A surface Si atom (bonded to 4 Si; 3.2 Å below the surface's top heavy atom; one of 8 alike) of silicon (100) surface in the 2×1 reconstruction with one chlorine atom bonded to each dimer atom was studied in HSE06 ΔSCF on r2SCAN+rVV10 geometries, where its Si 2p3/2 XPS binding energy on the vacuum scale with single-line experimental calibration equals 105.00 eV and its Si 2p3/2 relative binding energy (substrate line set to zero) equals -0.07 eV.

Within r2SCAN ΔSCF on r2SCAN+rVV10 geometries, a surface Si atom (bonded to 3 Co and 3 Si, and to C of the adsorbate; 0.1 Å below the adsorbate-free surface's top heavy atom) beside intact adsorbed pyrrole on uncovered (111) face of CoSi2 with a terminal silicon–cobalt–silicon trilayer (adsorbed at an areal density of 0.91/nm²) (remark: its lab check passed, but had no case like this) is found to have a Si 2p3/2 BE (vs. EF, one-point calibration to experiment) of 99.19 eV, a Si 2p3/2 relative binding energy (substrate line set to zero) of -0.20 eV, an initial-state contribution to the substrate-referenced silicon 2p3/2 binding-energy shift of -0.05 eV and a final-state (screening) contribution to the Si 2p3/2 binding energy shift from the substrate line of -0.15 eV.

A surface Si atom (bonded to 4 Ni, and to O of the adsorbate; 0.1 Å above the adsorbate-free surface's top heavy atom) beside reacted NO (split into N (on Ni and Si) and O (on Si)) on pristine NiSi(010) in the Pnma setting with b as the smallest lattice parameter (adsorbed at an areal density of 0.89/nm²) was studied in RPBE ΔSCF on r2SCAN+rVV10 geometries (remark: its lab check passed, but had no case like this; the thin slab distorts; the surface is metastable, as it has a lower form; other products may be lower), where its Si 2p3/2 BE (vs. EF, one-point calibration to experiment) equals 99.87 eV and its Si 2p3/2 relative binding energy (substrate line set to zero) equals 0.19 eV.

Within PBEsol ΔSCF on r2SCAN+rVV10 geometries, a Si atom (in C5H13O2Si; bonded to 2 O and C, and to 2 O of the surface) of the adsorbed product of the step O-H* + Si(nPr)(OMe)3 → O-Si(nPr)(OMe)2* + MeOH on hydroxylated (-111) surface of monoclinic HfO2 with 2.3 terminal and 2.3 bridging OH groups per nm² (adsorbed at an areal density of 0.76/nm²) (remark: its lab check passed, but had no case like this; the product may have lower forms) is found to have a Si 2p3/2 BE (vs. E_vac of the adsorbate-free surface, one-point calibration to experiment) of 106.61 eV.

A surface Si atom (bonded to H and 2 Ge, and to O of the adsorbate; 0.3 Å above the adsorbate-free surface's top heavy atom) beside reacted N2O (split into N2 (with no bond to the surface) and O (on Si)) on (100)-oriented Si0.5Ge0.5 in the 2×1 dimer reconstruction with one chemisorbed H at every dimer atom (adsorbed at an areal density of 0.82/nm²) was studied in PBEsol ΔSCF on r2SCAN+rVV10 geometries (remark: one random arrangement of the alloy; other products may be lower), where its Si 2p3/2 BE (vs. E_vac of the adsorbate-free surface, one-point calibration to experiment) equals 105.03 eV and its Si 2p3/2 relative binding energy (substrate line set to zero) equals 0.95 eV.

Within PBEsol ΔSCF on r2SCAN+rVV10 geometries, a surface Si atom (bonded to 4 O, and to N of the adsorbate; 1.5 Å below the adsorbate-free surface's top heavy atom) beside intact adsorbed N2H4 on dried a-SiO2 with strained, exposed Si atoms and 1.4 free OH groups per nm² (adsorbed at an areal density of 0.69/nm²) (remark: its lab check passed, but had no case like this; one small patch, and a learned potential made the glass; the surface is metastable, as it has a lower form) is found to have a Si 2p3/2 BE (vs. E_vac of the adsorbate-free surface, one-point calibration to experiment) of 109.02 eV and a Si 2p3/2 relative binding energy (substrate line set to zero) of 0.45 eV.

A Si atom (bonded to O and 3 C) of intact adsorbed SiMe3(OMe) on am-Al2O3 with a surface OH concentration of 7.2 per nm² (adsorbed at an areal density of 0.90/nm²) was studied in r2SCAN ΔSCF on r2SCAN+rVV10 geometries (remark: its lab check passed, but had no case like this; one small patch, and a learned potential made the glass; the surface is metastable, as it has a lower form), where its Si 2p3/2 BE (vs. E_vac of the adsorbate-free surface, one-point calibration to experiment) equals 106.80 eV.

A surface Si atom (bonded to 4 C; 0.6 Å below the surface's top heavy atom; one of 12 alike) of H-terminated 4H-SiC(000-1) (one H per surface C) was studied in PBEsol ΔSCF on r2SCAN+rVV10 geometries, where its Si 2p3/2 XPS binding energy on the vacuum scale with single-line experimental calibration equals 103.64 eV and its Si 2p3/2 relative binding energy (substrate line set to zero) equals 0.20 eV.

Within RPBE ΔSCF on r2SCAN+rVV10 geometries, a surface Si atom (bonded to 2 Si and 4 Ti, and to Si of the adsorbate; 0.1 Å above the adsorbate-free surface's top heavy atom) beside intact adsorbed Si2Cl6 on bare C54-TiSi2(001) (coverage 0.64 per nm²) (remark: its lab check passed, but had no case like this; the thin slab distorts; the surface is metastable, as it has a lower form; partly dissociated, with a bond stretched by over 18%; at best metastable, as a reacted form is lower; a bond of the surface opens) is found to have a Si 2p3/2 BE (vs. EF, one-point calibration to experiment) of 99.51 eV and a Si 2p3/2 relative binding energy (substrate line set to zero) of 0.43 eV.

A Si atom (in C3H9Si; bonded to 3 C, and to O of the surface) of reacted SiMe3Cl (split into C3H9Si (on O) and Cl (with no bond to the surface)) on germanium (100) surface (2×1) whose dimers each carry one hydrogen atom and one OH group, with all the groups on the same side of the row (adsorbed at an areal density of 0.78/nm²) was studied in PBEsol ΔSCF on r2SCAN+rVV10 geometries (remark: its lab check passed, but had no case like this; other products may be lower), where its Si 2p3/2 BE (vs. E_vac of the adsorbate-free surface, one-point calibration to experiment) equals 105.79 eV.

Within PBEsol ΔSCF on r2SCAN+rVV10 geometries, a Si atom (bonded to 3 Cl and Si, and to O of the surface) of intact adsorbed Si2Cl6 on bare a-InGaZnO4 (adsorbed at an areal density of 0.86/nm²) (remark: its lab check passed, but had no case like this; one small patch, and a learned potential made the glass; at best metastable, as a reacted form is lower) is found to have a Si 2p3/2 BE (vs. E_vac of the adsorbate-free surface, one-point calibration to experiment) of 108.40 eV.

Within HSE06 ΔSCF on r2SCAN+rVV10 geometries, a surface Si atom (bonded to 4 N; 3.6 Å below the adsorbate-free surface's top heavy atom) beside intact adsorbed Mo(NMe2)4 on amorphous Si3N4 surface with 4.3 NH2 and 4.3 NH groups per nm² (adsorbed at an areal density of 0.86/nm²) (remark: its lab check passed, but had no case like this; one small patch, and a learned potential made the glass; the surface is metastable, as it has a lower form; partly dissociated, with a bond stretched by over 18%; a bond of the surface opens) is found to have a Si 2p3/2 BE (vs. E_vac of the adsorbate-free surface, one-point calibration to experiment) of 105.44 eV and a Si 2p3/2 relative binding energy (substrate line set to zero) of 0.17 eV.

Within PBEsol ΔSCF on r2SCAN+rVV10 geometries, a Si atom (in C5H15N2Si; bonded to 2 N and C, and to 2 Mo of the surface) of reacted SiMe2(NMe2)2 (split into C5H15N2Si (on Mo) and CH3 (on Mo)) on bare Mo(110) (coverage 0.89 per nm²) (remark: its lab check passed, but had no case like this; other products may be lower) is found to have a Si 2p3/2 BE (vs. EF, one-point calibration to experiment) of 100.32 eV.

Within PBEsol ΔSCF on r2SCAN+rVV10 geometries, a Si atom (bonded to O and 3 C) of intact adsorbed SiMe3(OMe) on Ir(111), with a quarter layer of O in fcc hollows (2×2) (coverage 0.98 per nm²) (remark: its lab check passed, but had no case like this; a bond of the surface opens) is found to have a Si 2p3/2 BE (vs. EF, one-point calibration to experiment) of 100.52 eV.

Within r2SCAN ΔSCF on r2SCAN+rVV10 geometries, a Si atom (in ClSi; bonded to Cl, and to 2 Ru of the surface) of reacted Si2Cl6 (split into Cl3Si2 (on Ru) and 3 × Cl (on Al and Ru)) on clean RuAl(110) slab (adsorbed at an areal density of 1.00/nm²) (remark: its lab check passed, but had no case like this; other products may be lower) is found to have a Si 2p3/2 BE (vs. EF, one-point calibration to experiment) of 100.15 eV.